DFT results

C at the [1-100](11-21) STGB in hcp Ru (tilt axis [1-100], boundary plane (11-21)), one segregated atom for every 0.84 nm² of boundary; RPBE (remark: only its sign in r2SCAN was checked against measurements); Δ(2γ_int) per solute atom in the Rice-Wang model, solute at its most stable site on either fracture surface (negative = embrittling): -1.25 eV
Zr at the coincidence interface of Cu(111) with bcc Ta(110), one solute atom per 0.78 nm², with Ta strained 3.1% and -2.7% to fit a 14:10 surface-cell match at 10.2° rotation; RPBE (remark: the same calculation in r2SCAN missed its lab check; an idealized interface, with no sites tried inside the Ta; the conductor would break within itself first); Rice-Wang strengthening energy per solute atom (positive = strengthening, negative = embrittling), solute remaining on the Ta surface: 0.81 eV
Bi dopant at the fcc-Cu Σ17[001](410) STGB, one segregated atom for every 0.79 nm² of boundary; GGA-PBEsol (remark: only its sign in r2SCAN was checked against measurements); solute-induced change in the work of separation per solute atom in the Rice-Wang model, solute staying where cleavage leaves it (negative = embrittling): -0.91 eV
Ag at the Σ5 (210)[001] symmetric tilt grain boundary in bcc Mo, one solute atom per 0.89 nm²; r2SCAN meta-GGA (remark: only its sign was checked against measurements); solute-induced change in the work of separation per solute atom in the Rice-Wang model, solute staying where cleavage leaves it (negative = embrittling): -0.39 eV; areal change in separation energy caused by the solute, with no solute rearrangement to other sites on the fracture surface: -0.07 J/m^2
Zr at the coincidence-site-lattice (CSL) interface of Cu(111) and trigonal Ta2N(0001) with Ta termination, one solute per 0.72 nm² of interface, lattice-matched at 13:9 surface cells with a 13.9° twist, mismatch strain of -1.2% and -1.2% taken up by Ta2N; RPBE (remark: the same calculation in r2SCAN missed its lab check; an idealized interface, with no sites tried inside the Ta2N; the conductor would break within itself first); Rice-Wang strengthening energy per solute atom (positive = strengthening, negative = embrittling), solute remaining on the Cu surface: 0.42 eV
C at the coincidence interface of Ru(0001) with N-terminated TiN(111), one solute atom per 1.01 nm², matched at 16:13 surface cells, rotated by 13.9°, TiN strained by 0.3% and 0.3%; GGA-PBEsol (remark: the same calculation in r2SCAN missed its lab check; an idealized interface, with no sites tried inside the TiN); Rice-Wang strengthening energy per solute atom (positive = strengthening, negative = embrittling), solute remaining on the Ru surface: -1.17 eV
C at the Σ5 (310)[001] symmetric tilt grain boundary in fcc Ir, one solute atom per 0.94 nm²; GGA-PBEsol (remark: only its sign in r2SCAN was checked against measurements); Δ(2γ_int) per solute atom in the Rice-Wang model, solute at its most stable site on either fracture surface (negative = embrittling): -0.91 eV
interstitial C at the coincidence interface of C54 TiSi2(001) with Si-terminated 3C-SiC(111), a single solute atom per 0.59 nm², 3:7 in-plane cell ratio, misoriented by 10.7°, SiC strained 1.6%/1%, shortest axis taken as a and longest as c; RPBE (remark: the same calculation in r2SCAN missed its lab check; an idealized interface, with no sites tried inside the SiC); Rice-Wang ΔW_sep per solute, solute retained on the cleaved TiSi2 surface (< 0 embrittling): -0.17 eV